First-principles data

Calculations on Fe4As4Te3Se in P1 with DFT-PBEsol yield a formation energy of -0.36 eV/atom.
Calculations on Y4Pt4GaSn in P4/m with DFT-r2SCAN yield a formation energy of -1.18 eV/atom.
Calculations on TaW2Mo4 in #8 with DFT-HSE06 (remark: doubtful: it includes the strain energy of another functional's geometry) yield a formation energy of -0.09 eV/atom.
With MS-B86bl, we obtain for Sc3HfZr2Ru3Ir3 in #44 a formation energy of -0.86 eV/atom.
Calculations on Nb7Ir6 in #166 with DFT-r2SCAN yield a formation energy of -0.54 eV/atom.
Calculations on BaPdSn3 in #107 with BEEF-vdW (remark: doubtful: it includes the strain energy of another functional's geometry) yield a formation energy of -0.61 eV/atom.
With DFT (LDA), we obtain for In4PAsSb2 in #38 (remark: doubtful: it includes the strain energy of another functional's geometry) a formation energy of -0.11 eV/atom.
With MS-B86bl, we obtain for Cs2H2SSe in #2 a formation energy of -0.77 eV/atom.
Calculations on Co2NiAl5 in #107 with DFT-PBEsol yield a formation energy of -0.41 eV/atom.
With DFT-PBEsol, we obtain for LuScV2O8 in #82 a formation energy of -2.92 eV/atom.
Calculations on TaNi2Al5 in #139 with DFT-r2SCAN yield a formation energy of -0.50 eV/atom.
With DFT-r2SCAN, we obtain for ScHfTi2Sb2 in #107 a formation energy of -0.69 eV/atom.
With r2SCAN+rVV10, we obtain for RuCo4Al5 in #123 (remark: doubtful: it includes the strain energy of another functional's geometry) a formation energy of -0.57 eV/atom.
Calculations on TiNb2Mo6 in #2 with DFT-HSE06 (remark: doubtful: it includes the strain energy of another functional's geometry) yield a formation energy of -0.09 eV/atom.
With r2SCAN+D3(BJ)-ATM, we obtain for CdHgZn2Te4 in P-4m2 a formation energy of -0.44 eV/atom.
With DFT (LDA), we obtain for Ta4W3Ir in #47 (remark: doubtful: it includes the strain energy of another functional's geometry) a formation energy of -0.22 eV/atom.
With DFT-PBEsol, we obtain for Zr2TiNi4Ge4 in #71 a formation energy of -0.74 eV/atom.
With PET-OMat-S+D3(BJ) (machine-learned potential), we obtain for Ge6Sn3SiC6 in Pm a formation energy of 0.54 eV/atom.
With BEEF-vdW, we obtain for La3Pt2Cu4 in C2/m a formation energy of -0.62 eV/atom.
Calculations on Ti2CF2 MXene with HSE06+D3(BJ) (remark: doubtful: it includes the strain energy of another functional's geometry) yield a formation energy of -2.28 eV/atom.
With PET-OMat-S (machine-learned potential), we obtain for Fe4Pt4Ni in I4/mmm a formation energy of -0.16 eV/atom.
Calculations on Pd6SnSb2 in #189 with r2SCAN+SOC yield a formation energy of -0.45 eV/atom.
With PET-OMAD-S (machine-learned potential), we obtain for BaCa4TeSe4 in C2/m a formation energy of -1.94 eV/atom.
With MACE-MPA-0 (machine-learned potential), we obtain for AlSiO3 in #162 a formation energy of -2.69 eV/atom.
Calculations on RaSr3S4 in #65 with DFT-PBEsol yield a formation energy of -2.10 eV/atom.
With DFT-r2SCAN, we obtain for ZrFePd4 in #216 a formation energy of -0.22 eV/atom.
With SCAN+rVV10, we obtain for LaAuGaAl2 in #44 (remark: doubtful: it includes the strain energy of another functional's geometry) a formation energy of -0.83 eV/atom.
Calculations on Ni2Zr3Ge4 in #12 with DFT-HSE06 (remark: doubtful: it includes the strain energy of another functional's geometry) yield a formation energy of -0.76 eV/atom.
Calculations on Ag3AuHg2O8 in P-1 with optB88-vdW (remark: doubtful: it includes the strain energy of another functional's geometry) yield a formation energy of -0.38 eV/atom.
Calculations on La4HF3Cl8 in #44 with SevenNet-0+D3(BJ) (machine-learned potential) yield a formation energy of -2.85 eV/atom.
Calculations on Co5Cu2Al7 in #123 with TM (remark: doubtful: it includes the strain energy of another functional's geometry) yield a formation energy of -0.50 eV/atom.
Calculations on UFe2CSi in #63 with MACE-MPA-0 (machine-learned potential) yield a formation energy of -0.39 eV/atom.